Calculated properties

According to DFT-HSE06, tetragonal Fe$_2$ZnAl (100) [I$\bar{4}$m2] (5.4 Å film) (remark: doubtful) has a spin polarization around the Fermi energy of 24.58 %.
At the optB88-vdW level, orthorhombic MnPt$_2$Zn$_8$ (010) [Immm] (10.5 Å film) (remark: not the ground state; doubtful) shows a spin polarization around the Fermi energy of -18.74 %.
At the DFT-r2SCAN level, trigonal Ba$_3$ScTi$_2$O$_9$ [P$\bar{3}$m1] shows a spin polarization around the Fermi energy of -45.11 %.
At the DFT (LDA) level, cubic Sr$_2$FeNiO$_6$ [Fm$\bar{3}$m] (remark: doubtful) shows a spin polarization around the Fermi energy of -26.77 %.
At the DFT (LDA) level, the (100) surface of CoNi2Zn [I4/mmm] (7.1 Å film) (remark: doubtful) shows a spin polarization around the Fermi energy of -75.33 %.
According to DFT-PBEsol, the (100) surface of FeSb2O6 [P42/mnm] (9.4 Å film) (remark: doubtful) has a spin polarization around the Fermi energy of -57.23 %.
At the DFT-r2SCAN level, a rhodium-for-cobalt substitution (RhCo) in L21 MnCo$_2$Sn (1 in 16) (remark: doubtful: the average over energy may be far from the value at the Fermi level itself, and can even change the other way) shows a spin polarization around the Fermi energy of -0.55 %.
According to DFT-HSE06, a neutral Nb vacancy in Heusler NbCo2Al [Fm-3m] (32-atom cell) (remark: doubtful) has a spin polarization around the Fermi energy of -8.90 %.
At the DFT-r2SCAN level, cubic NbRhSb [F$\bar{4}$3m] shows a spin polarization around the Fermi energy of 75.78 % and a maximum local spin moment of 0.773 Bohr magnetons.
At the r2SCAN+rVV10 level, a neutral Ni vacancy (next to 1 Ge and 11 Ni) in Ni8Ge [I4/mmm] (27-atom cell) (remark: doubtful: the average over energy may be far from the value at the Fermi level itself, and can even change the other way) shows a spin polarization around the Fermi energy of -59.32 %.
According to DFT-HSE06, a silicon-for-aluminum substitution (SiAl) in tetragonal Ni$_2$AlO$_4$ [I4$_1$/amd] (1 in 4) has a spin polarization around the Fermi energy of 99.98 % and a M$_{tot}$ per cell of 13 Bohr magnetons.
According to DFT-r2SCAN, cubic Ba$_2$MoWO$_6$ [Fm$\bar{3}$m] (remark: doubtful) has a spin polarization around the Fermi energy of -58.33 % and an energy of mixing ΔE$_{mix}$ (reference states: BaMoO$_3$ and BaWO$_3$, both in space group Pm$\bar{3}$m) of -59.76 meV per atom.
In experiments on MgCe (Pm-3m), the ordered moment is 1.85 μB (CsCl type, for Ce, 4.2 K). At the DFT (LDA) level, cubic MgCe [Pm$\bar{3}$m] (remark: doubtful) shows a spin polarization around the Fermi energy of 60.28 % and a maximum local spin moment of 0.417 Bohr magnetons.
At the DFT-HSE06 level, tetragonal NpPd$_2$Ge$_2$ (100) [I4/mmm] (8.2 Å film) shows a spin polarization around the Fermi energy of 17.00 %.
According to DFT-r2SCAN, monoclinic RhNiPt$_3$ [Cm] has a spin polarization around the Fermi energy of -21.97 %, a maximum local spin moment of 1.019 Bohr magnetons and an energy of mixing ΔE$_{mix}$ (reference states: RhNi$_4$ and RhPt$_4$, both in space group I4/m) of -46.11 meV per atom.
According to DFT-PBEsol, a neutral Co vacancy in MnCoZn2 [P4mm] (32-atom cell) has a spin polarization around the Fermi energy of -16.04 %.